{"compound": "the reaction RuO4* → RuO3* + O* on Ru(10-15) precovered with 5.9 Si per nm²", "system": "1.35 nm² cell", "method": "optB88-vdW//rev-vdW-DF2", "remark": "the same calculation in rev-vdW-DF2 missed its lab check on clean surfaces' barriers; the barrier may be far too high, as the top wasn't joined to the reactant; no saddle, as the path falls straight to the products", "energy of the proposed path's top above the adsorbed reactant [eV]": 0.40, "energy of the proposed path's top relative to the gas-phase reactant [eV]": -6.29}
{"compound": "the reaction AlH3(N(CH3)3)* → AlH3* + N(CH3)3* on Mo(110) precovered with 5.3 I per nm²", "system": "1.12 nm² cell", "method": "RPBE//rev-vdW-DF2", "remark": "it may split as it lands; the layer rearranges into a higher form than its reference, and a lower one may exist; no saddle, and the path may rise further", "energy of the proposed path's top above the adsorbed reactant [eV]": 0.97}
{"compound": "reaction AlI3* → AlI2* + I* on Al/Rh-terminated RhAl(110) precovered with 4.9 I per nm²", "system": "1.01 nm² cell", "method": "optB88-vdW//rev-vdW-DF2", "remark": "the same calculation in rev-vdW-DF2 missed its lab check on clean surfaces' barriers; an adsorbed state may be short-lived; the barrier may be too high, as the path starts above the reactants' lowest state; no saddle, and the path may rise further", "energy of the proposed path's top above the adsorbed reactant [eV]": 0.43}
{"compound": "the reaction SiBr2CH3* → SiBrCH3* + Br* on Mo/Si-terminated tetragonal MoSi2(110)", "method": "r2SCAN+rVV10//rev-vdW-DF2", "remark": "the same calculation in rev-vdW-DF2 missed its lab check; no saddle, and the path may rise further", "energy of the proposed path's top above the adsorbed reactant [eV]": 0.15}
{"compound": "surface step Al(CH3)2(C5H5)* → Al(CH3)(C5H5)* + CH3* on RuAl(110), Al/Ru-terminated", "method": "RPBE//rev-vdW-DF2", "remark": "an adsorbate's ring lies on the surface, and has nearly left its metal; no saddle was found on the path; the top lies below the separated reactants or products", "energy of the proposed path's top above the adsorbed reactant [eV]": -0.07}
{"compound": "the reaction Al(CH3CH(CH2)CH3)2(iPr-amd)* → Al(CH3CH(CH2)CH3)2* + iPr-amd* on Al/Cu-terminated η2-CuAl(001) (axes b < c < a)", "system": "iPr-amd: N,N'-diisopropylacetamidinate", "method": "optB88-vdW//rev-vdW-DF2", "remark": "the same calculation in rev-vdW-DF2 missed its lab check; no saddle, as the path falls straight to the products", "energy of the proposed path's top above the adsorbed reactant [eV]": 0.01, "energy of the proposed path's top relative to the gas-phase reactant [eV]": -1.65}
{"compound": "reaction CoH(PF3)4* → Co(PF3)4* + H* on Co/Si-terminated CoSi(100) precovered with 10.2 H per nm²", "system": "1.56 nm² cell", "method": "rev-vdW-DF2", "remark": "this method missed its lab check on clean surfaces' barriers; the barrier may be too high, as the path starts above the reactants' lowest state; no saddle, and the path may rise further", "energy of the proposed path's top above the adsorbed reactant [eV]": 0.56, "energy of the proposed path's top relative to the gas-phase reactant [eV]": -0.03}